Computed values

r²SCAN gives ordered Ba0.5Ca0.5ZnGe (space group #44) a mean Ca–neighbor distance (12 nearest neighbors) of 3.375 Å.